Simulation summary

We ran HSE06 on Mg on Hf's site next to S on O's site in monoclinic HfO2 (P21/c) (remark: Mg_Hf–S_O(+4) may not be converged) and found that its binding energy (positive if they attract) (Mg_Hf(0) + S_O(+4) → Mg_Hf–S_O(+4)) is 4.25 eV.